First-principles data

Task: estimate the HSE06 result for the La_{Hf}–Lu_{Hf} complex in monoclinic HfO2 (P21/c) (remark: the host may rearrange around La_Hf–Lu_Hf(+1)).
Answer: net spin moment (charge +1) 1 μB

Q: What does HSE06 give for the Al_{In}–Si_{In} complex in bixbyite In2O3 (Ia-3) (remark: the host may rearrange around Al_In–Si_In(+3))?
A: The net spin moment (charge +3) is 2 μB.

Task: estimate the HSE06 result for N_{B} in h-BN (remark: N_B(+2) may not be converged).
Answer: net spin moment (charge +2) 0 μB

Task: estimate the HSE06 result for the Ga_{Al}–Ga_{Al} complex in wurtzite AlN (P63mc).
Answer: net spin moment (charge 0) 0 μB

Q: What does HSE06 give for the S_{C}–S_{C} complex in C (Fd-3m)?
A: The net spin moment (charge +2) is 0 μB, the net spin moment (charge +1) is 1 μB, the net spin moment (charge 0) is 0 μB, the net spin moment (charge -1) is 1 μB and the net spin moment (charge -2) is 0 μB.

Task: estimate the HSE06 result for the Ga_{Hf}–Mg_{Hf} complex in ordered Hf0.5Zr0.5O2 (Pc) (ordered alloy structure).
Answer: net spin moment (charge -3) 0 μB

Task: estimate the HSE06 result for the F_{O}–Sc_{Zr} complex in monoclinic ZrO2 (P21/c).
Answer: net spin moment (charge +1) 1 μB and net spin moment (charge 0) 0 μB

Q: What does HSE06 give for Cl on O's site next to Cl on O's site in alpha-Al2O3 (R-3c)?
A: The net spin moment (charge +2) is 0 μB and the net spin moment (charge 0) is 0 μB.

Task: estimate the HSE06 result for the F_{O}–Sn_{In} complex in InGaZnO4 (P2/m) (ordered alloy structure).
Answer: net spin moment (charge +2) 0 μB

Task: estimate the HSE06 result for the B_{Si}–F_{i} complex in 4H-SiC (P63mc) (remark: B_Si–F_i can rearrange into a lower defect).
Answer: net spin moment (charge 0) 0 μB and net spin moment (charge -2) 0 μB

Task: estimate the HSE06 result for the Ga_{Zn}–Sn_{Zn} complex in zincite (ZnO).
Answer: net spin moment (charge +3) 0 μB and net spin moment (charge +1) 0 μB

Q: What does HSE06 give for the Sr_{La}–H_{i} complex in hexagonal La2O3 (remark: the host may rearrange around Sr_La–H_i(+1))?
A: The net spin moment (charge +1) is 1 μB.

Task: estimate the HSE06 result for the B_{Ga}–F_{i} complex in hexagonal GaN (remark: B_Ga–F_i can rearrange into a lower defect).
Answer: net spin moment (charge 0) 1 μB and net spin moment (charge -1) 0 μB

Q: What does HSE06 give for the C_{Si}–Fe_{i} complex in c-Si?
A: The net spin moment (charge +1) is 3 μB and the net spin moment (charge 0) is 2 μB.

Task: estimate the HSE06 result for As on Si's site next to C on Si's site in alpha-quartz SiO2 (P3221).
Answer: net spin moment (charge +1) 0 μB

Q: What does HSE06 give for the B_{Si}–N_{O} complex in hafnon (HfSiO4)?
A: The net spin moment (charge +3) is 1 μB, the net spin moment (charge -1) is 1 μB and the net spin moment (charge -2) is 0 μB.

Q: What does HSE06 give for the Mg_{In}–Zn_{In} complex in zincblende InP (F-43m)?
A: The net spin moment (charge 0) is 0 μB and the net spin moment (charge -2) is 0 μB.

Task: estimate the HSE06 result for the Cl_{O}–Li_{Ga} complex in monoclinic Ga2O3.
Answer: net spin moment (charge +1) 2 μB, net spin moment (charge 0) 1 μB and net spin moment (charge -1) 0 μB

Q: What does HSE06 give for the C_{S}–Ti_{Mo} complex in 2H-MoS2 (P63/mmc)?
A: The net spin moment (charge 0) is 0 μB, the net spin moment (charge -1) is 1 μB and the net spin moment (charge -2) is 0 μB.

Task: estimate the HSE06 result for C on Si's site next to interstitial O in beta-Si3N4 (P63/m) (remark: C_Si–O_i(0) can rearrange into a lower defect; C_Si–O_i can rearrange into a lower defect).
Answer: net spin moment (charge 0) 0 μB

Q: What does HSE06 give for the Nb_{Ti}–Y_{Ti} complex in anatase TiO2?
A: The net spin moment (charge +1) is 1 μB and the net spin moment (charge 0) is 0 μB.

Q: What does HSE06 give for Y on Ca's site next to interstitial H in CaF2 (Fm-3m) (remark: Y_Ca–H_i(+2) is lower with its parts further apart)?
A: The net spin moment (charge +2) is 0 μB.